According to r²SCAN, an O atom (bonded to 4 Zn; 3.50 Å from the defect) at an O vacancy (charge +2; the missing O was bonded to 1 Ga and 2 Zn; nearest metals Zn at 1.8 Å, Ga at 2.4 Å, Zn at 2.5 Å, Zn at 2.7 Å and Ga at 2.8 Å) in a-InGaZnO (In:Ga:Zn = 1:3:6) (remark: not checked against measurements; a learned potential made the glass; includes a lasting rearrangement of the glass; without the cell's charged background, about 0.2 eV higher per unit of positive charge; with the core hole its sign may differ) has an initial-state contribution to the O 1s binding energy shift from the average over O atoms in the defect-free film of -0.12 eV and an O 1s binding energy shift in the initial-state approximation, relative to the same atom without the defect of -0.11 eV. According to PBEsol on r2SCAN geometries, Na migration by the vacancy mechanism in Nb4N3 (I4/mmm) (on Nb's site, paired with a vacancy of Nb) (remark: the same calculation in r2SCAN missed its lab check) has an extrinsic diffusion activation energy (fixed vacancy concentration) of 3.54 eV. At the r²SCAN level, Ir at an interstitial site in 4H-CSi (P6_3mc, No. 186) (4H polytype, charge state -1) shows a ⟨q_Bader⟩ over 2 Si atoms at 4.0 Å from the defect centre of 2.77 e. At the HSE06-D3(BJ)//r2SCAN+rVV10 level, the etch step *NH + HBr(g) → Br (held as an anion, near the surface but with no covalent bond to it) + *NH-H (HBr splitting its H-Br bond) on (10-10) surface of AlN with one OH bonded to each outermost aluminum atom and one H to each outermost nitrogen atom (0.93 nm² slab model) (remark: not checked against measurements; other bonds change too; the surface is metastable, as it has a lower form) shows an E(product) − E(separated reactants) of -1.01 eV. At the RPBE//rev-vdW-DF2 level, the Si3H8* → SiH3SiHSiH3* + H* step on Co/Si-terminated CoSi(100) carrying 1.3 preadsorbed N,N'-diisopropylacetamidinate (iPr-amd) ligands per nm² (1.56 nm² cell, iPr-amd: N,N'-diisopropylacetamidinate) (remark: not checked against measurements; an adsorbate has partly split; an adsorbed state may be short-lived; it may split as it lands) shows a surface reaction energy ΔE, each adsorbate in its own cell of 0.21 eV. At the level of a collision-limit estimate on CCSD(T)//PBE0-D3(BJ), the gas-phase reaction CuBr2 → CuBr + Br (remark: not checked against measurements; a large T1 diagnostic; the program warned about an electronic state) shows a log10(k∞,max/s⁻¹) at 200 °C of -5.4, a log10(k∞,max/s⁻¹) at 300 °C of -1.6 and a log10(k∞,max/s⁻¹) at 400 °C of 1.0. According to r2SCAN+rVV10, a C atom (bonded to 2 H, C and Ga, and to W of the surface; one of 3 alike) of intact adsorbed GaEt3 on bare W(110) slab (surface coverage 0.88 nm⁻²) (remark: at best metastable, as a reacted form is lower) has a smallest bonded C–H distance of 1.09 Å, a d_max(C–H) of 1.14 Å, a C-C bond distance of 1.52 Å, a d(C–Ga) of 2.02 Å, a C(adsorbate)-W(surface) bond distance of 2.63 Å and a height h above the top non-H atom of the adsorbate-free slab of 2.7 Å. At the r2SCAN molecular dynamics level, the recoil ejection of TiO2 from the surface of bare TiN(100) modified by 2:1 O-for-N replacement (1.4/nm²) (TiO2 with its shared ligands kicked outward normal to the surface, its Ti bonded to 4 surface N atoms and its O atoms making 4 bonds to surface Ti, Ti 1.65 Å under the uppermost atom, 0.71 nm², 0 K) (remark: not checked against measurements) shows an estimated residual outward kinetic energy of TiO2 after escape, for a recoil energy of 13.15 eV of 0.91 eV and an estimated residual outward kinetic energy of TiO2 after escape, for a recoil energy of 16.79 eV of 4.80 eV. According to LDA, KTaO3 (perovskite, 8 f.u. cell, 4 Na in place of K) (one quasi-random cell, stress-free, space group Pmmm, pseudocubic axes a ≤ b ≤ c) (remark: the same calculation in r2SCAN+rVV10 missed its lab check; functionals give different space groups; the soft mode is very sensitive to the pseudopotentials) has an a-axis soft-mode frequency of 37 1/cm, a soft-mode wavenumber along b of 61 1/cm, a frequency of the soft mode polarized along c of 74 1/cm, a relative contribution of the soft mode to the lattice dielectric constant along a of 0.90, a fractional soft-mode contribution to ε_ion along b of 0.65 and a Δε_soft/ε_ion along c of 0.70. At the r²SCAN level, an Ir atom occupying a N lattice site in NNb2 (P-31m, No. 162) (lowest-energy inequivalent site) shows an Ir Bader charge of -1.93 e, an Ir site moment, m(Ir) of 0 μB, a V_rel of 16.9 Å^3 and a minimum Ir-Nb distance of 2.34 Å. According to HSE06 on r2SCAN geometries, an O atom (bonded to 2 In and 2 Zn; 3.37 Å from the defect) at interstitial H (charge +1; as a hydroxyl; nearest metals Zn at 2.3 Å, In at 2.6 Å, In at 2.7 Å, In at 2.7 Å and In at 2.8 Å) in non-crystalline In-Zn oxide of metal composition In:Zn = 2:1 (remark: such values missed their lab check; a learned potential made the glass; the structure isn't a minimum in HSE06) has a C_Q(¹⁷O) of -2.22 MHz. According to r2SCAN+rVV10, zinc blende AlN co-doped with 12.5% Ca and 12.5% Sn on the cation sites (stress-free, Al36Ca6Sn6N48 SQS supercell, one configuration) has an ECN of Al of 3.9, a mean bond length at Al sites of 1.907 Å, an ECN of Sn of 4.0, a mean bond length at Sn sites of 2.059 Å, an ECN of Ca of 4.0 and a mean bond length at Ca sites of 2.250 Å. At the RPBE//PBE0-D3(BJ) level, the gas-phase reaction cyclo[C(CHCHO)CHCHCHCH] → cyclo[C(CHCO)CHCHCHCH] + H shows a ΔH_rxn at 298 K of 275.5 kJ/mol. According to rev-vdW-DF2, the reaction SiH3CH3* → CH3* + SiH3* on Si-terminated MnP-type RhSi(011) (axes b < a < c) precovered with 12.6 Si per nm² (1.58 nm² cell) (remark: this method missed its lab check on clean surfaces' barriers; the search may have missed a lower arrangement of the layer) has an activation energy (Ea) relative to the adsorbed reactant state of 1.58 eV, an activation barrier for the back reaction starting from separately adsorbed products of 2.36 eV and an ETS relative to the gas-phase reactant of 1.23 eV. At the rev-vdW-DF2 with HSE06 band edges level, C on Mg's site in MgZnO2 (Pmc21) (an ordered alloy, with the pure elements as reservoirs) (remark: not checked against measurements) shows a ΔHf (EF = E_VBM + Eg/2) of 4.70 eV and a stable charge state q at midgap EF of 2 e. At the RPBE level, an isolated V adatom on Ru(10-10) (remark: the same calculation in r2SCAN+rVV10 missed its lab check on metal adatoms; the program warned about an electronic state; the slab's magnetism may be an artefact) shows an adatom binding energy relative to the free atom (negative = bound) of -4.926 eV.